Computed values

| Formula | Symmetry | Functional | Net moment [μB/atom] |
|---|---|---|---|
| GaAlN2 | P3m1 | HSE06+D3 | 0.0 |
| AuIn | Pnma | DFT-r2SCAN | 0.0 |